Simulation summary

C14H10Cl2O2 (space group P-1) / r2SCAN+rVV10 / energy above the convex hull 224 meV per atom / crystal binding energy relative to isolated atoms 5.15 eV per atom / ρ 1.64 g/cm³
AgCu<sub>3</sub>Pd<sub>12</sub> (space group P4/mmm, no. 123) / r2SCAN meta-GGA / theoretical band gap 0.00 eV